{"compound": "wurtzite GaN", "space_group": "P63mc", "system": "interstitial F, net spin 1 μB at charge 0 and 0 μB at charge -1", "method": "DD-r2SCAN", "remark": "one charge is never the lowest (negative U); such values missed their lab check", "effective phonon energy ħΩ in charge state 0, along the 0/-1 configuration coordinate [meV]": 20, "relaxation energy in charge state -1, from the equilibrium geometry of charge state 0 [eV]": 2.00, "Huang–Rhys factor in charge state -1, starting from the geometry of charge state 0": 48, "effective phonon energy ħΩ in charge state -1, along the 0/-1 configuration coordinate [meV]": 40, "emission FWHM at 0 K for electron capture in charge state 0 [eV]": 0.39}
{"compound": "molybdenum (Mo)", "space_group": "Im3̄m", "system": "free-standing (111) nanofilm (thickness 0.73 nm), slab of 8 atomic layers, ordered F adlayer (5.8 atoms/nm²) on the top surface, 300 K, transport along [101̄]", "method": "DFT (r2SCAN)", "remark": "not checked against measurements", "G_ball/W [G₀/nm]": 5.50, "G_ballistic/A [×10¹⁵ S/m²]": 0.585, "ballistic conductance per area normalized to the bulk value": 0.509, "bulk-normalized conductivity (CRTA, same τ as bulk)": 0.142, "ballistic conductance relative to the clean film along the same crystal direction": 0.762}
{"compound": "bare NiSi (010) substrate (Pnma axes, b < a, c)", "system": "surface Ni atom (bonded to 4 Si, and to S of the adsorbate; 0.1 Å above the adsorbate-free surface's top heavy atom) beside intact adsorbed COS, adsorption density 0.89 nm⁻²", "method": "RPBE ΔSCF on r2SCAN+rVV10 geometries", "remark": "its lab check passed, but had no case like this; the thin slab distorts; the surface is metastable, as it has a lower form", "Ni 2p3/2 chemical shift referenced to the substrate's own Ni 2p3/2 line [eV]": -0.77}
{"compound": "vacuum-separated HfO₂ (100) slab containing 6 cation planes and constructed from the antipolar orthorhombic structure (space group Pbca)", "system": "Miller indices referred to a 10.0 × 5.2 × 5.0 Å cell, 1 HF adsorbed per 26 Å² surface cell on each side", "method": "r2SCAN+rVV10", "remark": "not checked against measurements", "ECN of cation layer 1 from each surface, averaged over the two sides": 5.9, "ECN of cation layer 2 from each surface, averaged over the two sides": 6.8, "ECN of cation layer 3 from each surface, averaged over the two sides": 6.9}
{"compound": "a-InGaZnO (In:Ga:Zn = 2:2:1)", "system": "Ga atom (bonded to 4 O at 1.80 to 1.90 Å), pristine structure from quench run 5", "method": "HSE06 on r2SCAN geometries", "remark": "such values missed their lab check; a learned potential made the glass", "gallium-71 quadrupolar coupling C_Q [MHz]": 28.5}
{"compound": "H-capped diamond(111) (one H on every first-layer C) with adsorbed TiCl₄", "system": "1.14 intact molecules per nm²", "method": "r2SCAN+rVV10", "remark": "the gap nearly closes, so it's sensitive to the cell and method", "substrate deformation energy E_def,sub [eV]": 0.00, "distortion energy of the adsorbate, E_dist,ads [eV]": 0.01, "adsorbate-surface interaction energy E_int at the adsorbed geometry [eV]": -0.42, "E_ads,nl (nonlocal dispersion part of the adsorption energy) [eV]": -0.31, "ΔZPVE upon adsorption [eV]": 0.00, "maximum adsorbate vibrational wavenumber (harmonic approximation) [cm-1]": 499}
{"compound": "a-Ga-Zn-O (cation ratio Ga:Zn = 5:1)", "system": "Ga atom (with a share of the trapped electrons; neighbours O at 1.85, 1.97 and 2.01 Å; nearest metal Ga at 2.58 Å; 1.45 Å from the defect) at an O vacancy (charge 0; the missing O was bonded to 3 Ga; nearest metals Ga at 1.4 Å, Ga at 1.5 Å, Ga at 2.1 Å, Ga at 3.2 Å and Ga at 3.3 Å)", "method": "HSE06 ΔSCF on r2SCAN geometries", "remark": "not checked against measurements; a learned potential made the glass", "ΔE_B(Ga 2p) with respect to the pristine-film Ga average [eV]": -0.23}
{"compound": "gaseous ScOF", "system": "name: fluorooxoscandium", "method": "CCSD(T)//ωB97X-D3(BJ)", "remark": "not checked against measurements", "IE_v [eV]": 10.17, "AIE [eV]": 9.46, "vertical EA [eV]": 1.19, "adiabatic electron affinity [eV]": 1.30, "vertical photodetachment energy of the anion [eV]": 1.31}
{"compound": "the reaction 1/2 [RhCl(CO)2]2(g) → Rh(s) + 1/2 Cl2(g) + 2 CO(g)", "method": "RPBE//rev-vdW-DF2", "remark": "this method missed its lab check, putting depositions too far uphill", "reaction energy (electronic) [eV]": 2.57, "ΔG at 200 °C with each gas at 1 bar [eV]": 1.13, "ΔG at 300 °C with each gas at 1 bar [eV]": 0.85, "ΔG at 400 °C with each gas at 1 bar [eV]": 0.59}
{"compound": "interstitial O₂ in amorphous In-Zn-O (In:Zn = 1:3)", "system": "site by a void, relaxed structure for q = 0: triplet O₂, zero metal coordination on each O", "method": "DD-PBE0", "remark": "a learned potential made the glass; not checked against measurements, and a related check on crystals missed; one site in one model", "E_CBM - E(0/−2) [eV]": 0.64, "E_CBM - E(0/−1) [eV]": 0.61, "E_CBM - E(−1/−2) [eV]": 0.67}
{"compound": "reaction Ru(C2H5)Cp(CO)2* + O* → Ru(C2H4)Cp(CO)2* + OH* on Ru(10-15)", "method": "harmonic transition-state theory on r2SCAN+rVV10//rev-vdW-DF2", "remark": "the same calculation in rev-vdW-DF2 missed its lab check on barriers", "200 °C forward rate constant per site at unit coverages, log10(k/s⁻¹)": -9.5, "300 °C forward rate constant per site at unit coverages, log10(k/s⁻¹)": -5.7, "400 °C forward rate constant per site at unit coverages, log10(k/s⁻¹)": -3.0, "log10 of the reverse rate constant in s⁻¹ at 300 °C, per site at unit coverages": -18.8}
{"compound": "amorphous SiO2 with 4.1 OH per nm²", "system": "SiH4 adsorbed, 1.45 nm² cell", "method": "rev-vdW-DF2//r2SCAN+rVV10", "remark": "not checked against measurements; one patch of a glass that a learned potential made; the slab has a lower form", "energy of molecular adsorption, with negative values meaning bound [eV]": -0.31}